Compound & Case & Method & Remark & Result \\
\hline
clean W(110) surface & reaction HfCl4 → HfCl3* + Cl* at a full inhibitor layer of 1-octanethiol (bound by OctSH → C8H17S* + ½ H2; 6.1 per nm²), 1.48 nm² cell, gas at 10 Pa & transition-state theory on optB88-vdW//r²SCAN+rVV10 & not checked against measurements; a higher saddle may lie on the way; an unconfirmed saddle; the product can fall back, so it assumes a further step that takes 1 s; with estimated vibrations & log10 of the net rate per site in s⁻¹, ignoring competing reactions (150 °C) -51.3; log10 of the net rate per site in s⁻¹, ignoring competing reactions (250 °C) -44.2; log10 of the net rate per site in s⁻¹, ignoring competing reactions (350 °C) -39.3 \\
methylated amorphous SiO2 (a model of SiOCH), with 2.8 Si-CH3 and 1.4 OH per nm², carrying the product of O-H* + Mo(cht)(CO)3 → O-Mo(CO)3(cht·H)* & reaction Mo(CO)3(cht·H)* + H2 → Mo(CO)2(cht·H)(H2)* + CO, 1.45 nm² cell, gas at 10 Pa & transition-state theory on HSE06-D3(BJ)//r²SCAN+rVV10 & not checked against measurements; an unconfirmed saddle; one patch of a glass that a learned potential made; the ligand could probably leave far faster unaided; the precursor's own reaction is doubtful; the slab may have a lower form; with estimated vibrations & log10 of the net rate per site in s⁻¹, ignoring competing reactions (150 °C) -8.1; log10 of the net rate per site in s⁻¹, ignoring competing reactions (250 °C) -6.1; log10 of the net rate per site in s⁻¹, ignoring competing reactions (350 °C) -4.8; log10 of the net rate per site in s⁻¹, ignoring competing reactions (450 °C) -3.8 \\
amorphous HfO2 with 6.7 OH/nm² & reaction [C2H5O]* + Hf(NEtMe)4 → NEtMe* + [C2H5O]Hf(NEtMe)3 (Hf(NEtMe)4 = tetrakis(ethylmethylamido)hafnium) at a full inhibitor layer of ethanol (bound by EtOH + OH* → C2H5O* + H2O; 5.9 per nm²), less one molecule per cell,, 1.19 nm² cell, gas at 10 Pa & transition-state theory on ωB97M-V//r²SCAN+rVV10 & not checked against measurements; crowded by its periodic images; from a constrained structure, not a true saddle; one patch of a glass that a learned potential made; the separated products may be too high; with estimated vibrations & log10 of the net rate per site in s⁻¹, ignoring competing reactions (150 °C) -15.3; log10 of the net rate per site in s⁻¹, ignoring competing reactions (250 °C) -13.3; log10 of the net rate per site in s⁻¹, ignoring competing reactions (350 °C) -11.9 \\
clean Cu(100) surface & reaction [C6H5N]H* + Hf(NMe2)4 → [C6H5N]Hf(NMe2)3* + HNMe2 (Hf(NMe2)4 = tetrakis(dimethylamido)hafnium) at a full inhibitor layer of aniline (bound by aniline → C6H6N* + ½ H2; 3.9 per nm²), less one molecule per cell,, 1.01 nm² cell, gas at 10 Pa & transition-state theory on optB88-vdW//r²SCAN+rVV10 & not checked against measurements; with estimated vibrations & log10 of the net rate per site in s⁻¹, ignoring competing reactions (150 °C) -6.0; log10 of the net rate per site in s⁻¹, ignoring competing reactions (250 °C) -5.8; log10 of the net rate per site in s⁻¹, ignoring competing reactions (350 °C) -5.7 \\
bare TiN(100) & reaction [C6H6N]* + Mo(cht)(CO)3 → [C6H6N]Mo(cht)(CO)2* + CO (Mo(cht)(CO)3 = tricarbonyl(cycloheptatriene)molybdenum) at a full inhibitor layer of aniline (bound by aniline → C6H6N* + ½ H2; 4.5 per nm²), 1.78 nm² cell, gas at 10 Pa & transition-state theory on optB88-vdW//r²SCAN+rVV10 & not checked against measurements; from a constrained structure, not a true saddle; the final products' energy is unknown; with estimated vibrations & log10 of the net rate per site in s⁻¹, ignoring competing reactions (150 °C) -58.4; log10 of the net rate per site in s⁻¹, ignoring competing reactions (250 °C) -47.9; log10 of the net rate per site in s⁻¹, ignoring competing reactions (350 °C) -40.7 \\
bare Ru(0001) & reaction [C5H14NSi]* + Hf(MeCp)2Me2 → Me* + [C5H14NSi]Hf(MeCp)2Me* (Hf(MeCp)2Me2 = dimethylbis(methylcyclopentadienyl)hafnium) at a full inhibitor layer of (dimethylamino)trimethylsilane (bound by SiMe3(NMe2) → SiC5H14N* + ½ H2; 1.9 per nm²), 1.57 nm² cell, gas at 10 Pa & transition-state theory on rev-vdW-DF2//r²SCAN+rVV10 & not checked against measurements; from a constrained structure, not a true saddle; the product can fall back, so it assumes a further step that takes 1 s; the top may be a constrained point on the way into the layer; with estimated vibrations & log10 of the net rate per site in s⁻¹, ignoring competing reactions (150 °C) -15.4; log10 of the net rate per site in s⁻¹, ignoring competing reactions (250 °C) -15.3; log10 of the net rate per site in s⁻¹, ignoring competing reactions (350 °C) -15.2 \\